DFT results

Formula, System, Method, Remark, Result
m-phase Hf₀.₅Zr₀.₅O₂ (P21/c) with a cerium content of 3.12% of all cations, "zero pressure, one Zr₁₆Hf₁₅CeO₆₄ SQS", DFT (PBEsol), not checked against measurements, energy relative to the polar Pca21 phase -49.4 meV per formula unit
gaseous NbBr4, -, ωB97M-V//PBE0-D3(BJ), -, ground-state spin multiplicity 2